Simulation summary

With DFT-PBEsol, we obtain for the (100) face of ordered Sn0.5Ge0.5O2 (I-4m2) (5.8 Å thick film) an IP of 6.42 eV.